Computed values

| formula | space group | case | method | remark | result |
|---|---|---|---|---|---|
| cubic indium oxide | - | Zn-for-In substitution neighboring a Zn-for-In substitution | PBE0 | - | transition level above valence band (0/-2) 2.09 eV |
| Mg2B2O5 (magnesium pyroborate) | P-1 | O monovacancy, 2i Wyckoff site with reduced coordinates (0.06, 0.86, 0.3) | r²SCAN with HSE06 band edges | - | emission width at 300 K (electron capture at charge +2) 0.96 eV |
| Ca2Al2O5 (dicalcium aluminate) | Ima2 | La-for-Ca substitution, growth conditions most conducive to defect formation | r²SCAN with HSE06 band edges | further charges may be stable | formation energy with Fermi level in mid gap -0.28 eV |
| Cu1.125Ag1.875PS4 | Pmn21 | substitutionally disordered alloy | HSE | - | calculated band gap with spin-orbit coupling 2.30 eV; calculated gap bowing -0.11 eV |
| cubic rubidium nickel fluoride(210) surface | Pm-3m | top layer half a plane of RbF, then NiF2, from the bulk band edges | r²SCAN+U | - | electron affinity 1.69 eV |
| alpha-quartz silica | P3221 | N-for-O substitution neighboring an As-for-Si substitution | PBE0 | the host may rearrange around As_Si–N_O(-2) | transition level above valence band (0/-2) 6.38 eV |
| ScZr5N4 | C2/m | (20-1) surface, ending in Zr over Zr and 2 N and, on the other side, ending in Zr over 2 N, Zr and Sc | r²SCAN | - | mean surface energy 2.45 J/m²; mean tensile surface stress averaged over directions 1.3 N/m |
| intermetallic GdMgAg | P-62m | neutral Mg monovacancy, Mg-rich growth conditions | r²SCAN | ends as Ag on Mg's site beside a vacancy of Ag | unrelaxed formation energy 1.57 eV; change of net moment 0.3 μB |
| SrCa(CO3)2 | Pmc21 | Ca monovacancy, growth conditions most conducive to defect formation | r²SCAN with HSE06 band edges | further charges may be stable | formation energy with Fermi level in mid gap -0.64 eV |
| C10H10Cl4MnN2(20-1) surface | C2/c | top layer H, then CH | r²SCAN+rVV10 | - | filled surface states above valence top 0.15 eV; tensile surface stress averaged over directions 0.2 N/m |
| SbAsO4(011) surface | P21/m | top layer Sb, then O and 2 O, from the bulk band edges | HSE | - | ionization potential 6.05 eV |
| YAu3 | Pmmn | (100) surface, ending in YAu3 over YAu3 | r²SCAN | - | work function 4.13 eV |
| Ru0.5Ta1.5O5 | C2/c | substitutionally disordered alloy | r²SCAN | - | mixing energy 29.0 meV/atom; interaction parameter 0.540 eV per shared site; net spin moment 0.00 μB/atom; density 8.16 g/cm³; volume above Vegard's law 0.6 % |
| intermetallic LaNiSn | Pnma | dilute Mg dopant | r²SCAN | it replaces Ni; with a chemical potential of -0.09 eV for the replaced atom | heat of solution from its element 0.44 eV |
| magnesium mercury selenide (Mg3HgSe4) | P-43m | Li-for-Mg substitution | r²SCAN+rVV10 with HSE06 band edges | - | emission width at 300 K (electron capture at charge 0) 0.43 eV |
| chalcopyrite magnesium germanium phosphide(101) surface | - | top layer half a plane of P, then Mg | r²SCAN | - | mean surface energy 0.93 J/m²; empty surface states below conduction bottom 0.57 eV; mean tensile surface stress averaged over directions 2.5 N/m |